Simulation summary

1. Ni2Pt (Cmcm): DFT (r2SCAN) modulus of elasticity in shear 92 GPa, Young's modulus 244 GPa